Simulation summary

* Ga3NPSb (P3m1, trigonal), +2.25% [0001]/[11-20] shear strain: r2SCAN average nearest-neighbor distance ⟨d_NN⟩ 2.210 Å, smallest first-neighbour distance of antimony 2.526 Å, maximum first-shell Sb–neighbour separation r_max 2.698 Å
* Mn2PtSn intermetallic (F-43m, cubic): WC (remark: not the ground state) electronic DOS in a window of about ±0.2 eV centered on the Fermi energy 1.546 states/eV per atom, mean magnitude of the group velocity on the Fermi surface 1.937 10⁵ m/s, spin polarization near E_F -73.55 %, largest on-site spin moment 3.711 μ_B
* scandium silver silicide (Sc2AgSi2) (P4/mbm, tetragonal): PET-OMAD-S (machine-learned potential) lowest optical-branch frequency at the BZ center (negative for an imaginary mode) 75.48 cm-1
* NbAl (Fd-3m): HSE06 lowest optical-branch frequency at the BZ center (negative for an imaginary mode) 211.7 cm-1
* KClF6 (R-3): r2SCAN (remark: doubtful: two programs disagree under PBEsol) length of lattice vector a 7.402 Å
* TaNb6In (Pm-3): PBEsol Poisson's ratio from the Hill-averaged bulk and shear moduli 0.327, longitudinal wave speed c_L in a polycrystal 5.269 km s⁻¹, transverse sound velocity v_t of the polycrystalline aggregate 2.673 km s⁻¹, θ_D from elastic constants 340.2 K
* AgSn4 intermetallic (Ccce, orthorhombic): optB86b-vdW E_f -0.02 eV/atom
* L10 NiFe (P4/mmm), +1% biaxial strain in the (110) plane: LDA (remark: without LO-TO splitting) ω_max(Γ) 304 cm-1
* Mg7Se3Te4 (R3m, rhombohedral): HISS theoretical energy gap 2.98 eV
* CdZn4S4Se (Imm2): PET-OMat-S (machine-learned potential) E_f -0.75 eV/atom
* BaPtAu4 intermetallic (Cmmm, orthorhombic), external pressure of 4 GPa: SevenNet-0 (machine-learned potential) lowest optical-branch frequency at the BZ center (negative for an imaginary mode) 26.15 cm-1
* Nb5In3 (Cmmm): PET-MAD-S 1.6 (machine-learned potential) E_f -0.04 eV/atom
* ordered HgS0.5Se0.25Te0.25 (R3m, rhombohedral): LDA theoretical energy gap 0.00 eV
* MgZrNi2 intermetallic (Fm-3m, cubic): r2SCAN-L E_f -0.33 eV/atom
* NiCu3 intermetallic (Pm-3m, cubic), lattice parameters set to NiPt3 values: HSE06 (remark: doubtful) lowest optical-branch frequency at the BZ center (negative for an imaginary mode) 117.9 cm-1
* ordered K2Sr2As0.5P0.5Bi (I4mm, tetragonal): HSE06 density ρ 3.433 g/cc, average nearest-neighbor distance ⟨d_NN⟩ 3.227 Å, length of lattice vector a 7.811 Å, c-axis length 16.34 Å, average distance from the K site to its first coordination shell 4.199 Å
* LiNbOsSn intermetallic (F-43m, cubic): rev-vdW-DF2 theoretical energy gap 0.31 eV
* RbNa2BN2 (I4/mmm, tetragonal): PBEsol K_0 45 GPa
* In4SiO8 (C2/m, monoclinic): PBEsol volume 13.0 Å³/atom
* barium calcium chloride (Ba2CaCl6) (P-62m, hexagonal): r2SCAN+D3(BJ) E_f -2.94 eV/atom
* potassium silver gold chloride (K3Ag2AuCl6) (C2/m, monoclinic): HSE06 lowest optical-branch frequency at the BZ center (negative for an imaginary mode) 24.25 cm-1
* copper tin bromide (Cu2SnBr6) (R-3, rhombohedral), external pressure of 8 GPa: rVV10 (remark: without LO-TO splitting) ω_max(Γ) 208 cm-1
* ScRhPtSn intermetallic (I-4m2, tetragonal): PBEsol θ_D from elastic constants 305.1 K
* gold copper tin antimonide (Au2Cu2SnSb) (I4mm, tetragonal): SevenNet-l3i5 (machine-learned potential) E_f -0.07 eV/atom